{"formula": "IGZO", "sg": "No. 10", "case": "oxygen–gallium divacancy (V_O–V_Ga), Ga and Zn ordered in rows, charge 0, spin 1/2, on the O site with 2 Ga and 2 Zn at a mean 1.99 Å, about C1 symmetry, nucleus: Zn with 4 O at 1.91 to 2.00 Å, 2.34 Å from the atom with the most spin", "xc": "DD-PBE0 on HSE06 geometries", "quadrupole coupling eQVzz/h of ⁶⁷Zn [MHz]": -14.4, "net spin on the atom (in its Voronoi cell) [electrons]": 0.014}
{"formula": "zinc oxide", "case": "vacancy-nitrogen pair (V_O–N_O), charge +2, spin 1/2, about Cs symmetry, nucleus: Zn with 3 O at 1.95 to 1.97 Å and 1 N at 2.06 Å, 2.06 Å from the atom with the most spin, mean of 2 alike", "xc": "r²SCAN on HSE06 geometries", "quadrupole coupling eQVzz/h of ⁶⁷Zn [MHz]": 15.9, "net spin on the atom (in its Voronoi cell) [electrons]": 0.050}